First-principles data

Crystal	Space group	System	Theory	Remark	Result
Cs4TeHI	I4mm	-	DFT (PBEsol)	-	mean electronic relative permittivity 3.691; long-wavelength refractive index (mean over directions) 1.921; birefringence (extraordinary less ordinary index) -0.020
GaAl3N3As	P3m1	(0001) biaxial strain, ε_∥ = -2.4%, ε_⊥ = 0	r2SCAN meta-GGA	doubtful	energy relative to the unstrained cell 16.81 meV/atom
Zr4PdAu	P4/mmm	-	DFT (PBEsol)	-	resistivity times mean free path, ρλ (in the basal plane) 14.87 10⁻¹⁶ Ω m²; resistivity times mean free path, ρλ (along c) 26.41 10⁻¹⁶ Ω m²; Poisson's ratio (Hill average) 0.336; longitudinal speed of sound in a polycrystal 4.636 km/s; transverse speed of sound in a polycrystal 2.304 km/s; elastic Debye temperature 283.8 K
LaRh2Zn4	I4/mmm	using the LaRh2Cu4 cell parameters	r2SCAN+SOC	-	calculated band gap 0.0 eV
Al4CS4	Cmc2_1	-	HSE06 hybrid DFT	-	calculated band gap 3.5 eV
TiIrCoAl	F-43m	16 GPa	WC	doubtful: the average over energy may be far from the value at the Fermi level itself, and can even change the other way	density of states within about 0.2 eV of the Fermi level 0.415 states/eV per atom; spin polarisation near the Fermi level 56.31 %
CaPtP	P6_3/mmc	-	r2SCAN meta-GGA	-	density 7.378 g/cm³; mean distance to the nearest neighbour 2.602 Å; lattice constant a 4.028 Å; lattice constant c 8.527 Å; mean distance from the Pt site to its 3 nearest neighbours 2.325 Å
Zn2Cu	P4/nmm	-1.2% biaxial strain in the (001) plane	vdW-DF-cx	-	density of states within about 0.2 eV of the Fermi level 0.217 states/eV per atom
LiSrAs	P6_3/mmc	-	PET-OMat-S (machine-learned potential)	-	bulk modulus 39 GPa
Mg2HgP2	P3m1	-	r2SCAN meta-GGA	-	density 5.181 g/cm³; mean distance to the nearest neighbour 2.628 Å; lattice constant a 4.143 Å; lattice constant c 6.708 Å; mean distance from the Hg site to its 7 nearest neighbours 2.780 Å
Lu2NO	R-3m	-	DFT-LDA	-	density of states within about 0.2 eV of the Fermi level 0.219 states/eV per atom; mean Fermi velocity 8.745 10⁵ m/s
cubic inverse perovskite Ca3GeO	-	4 GPa	BLYP	doubtful	lowest optical phonon at the zone centre (negative if imaginary) 98.24 cm⁻¹
Rb2Zn2PAs	P-6m2	using the K2Zn2PAs cell parameters	r2SCAN meta-GGA	-	mean distance to the nearest neighbour 2.750 Å; mean distance from the Rb site to its 12 nearest neighbours 3.494 Å
ZrCu5Ga	P4/mmm	-	r2SCAN meta-GGA	-	density 7.815 g/cm³; mean distance to the nearest neighbour 2.503 Å; lattice constant a 4.286 Å; lattice constant c 5.536 Å; mean distance from the Cu site to its first shell of neighbours 2.733 Å
AuAlSeS	P2	-	DFT (PBEsol)	doubtful	mean electronic relative permittivity 10.08; long-wavelength refractive index (mean over directions) 3.174
NaYSeTe	I2_12_12_1	(001) biaxial strain, ε_∥ = +1.6%, ε_⊥ = 0	DFT (PBEsol)	doubtful: it relaxed to a cell whose proportions differ from the given one's by over 8%	static permittivity 14